When In2Ga2AsP2Sb (P2) (+2% biaxial strain in the (100) plane) is calculated with HISS, the calculated E_g^dir is 0.774 eV, the E_strained − E_unstrained is 6.868 meV per atom and the direction-averaged in-plane stress σ_ip (positive for tension) is 2.135 GPa.

We ran vdW-DF2 on CaGe2Zn2 (I4/mmm, No. 139) and found that its formation energy per atom is -0.27 eV atom⁻¹.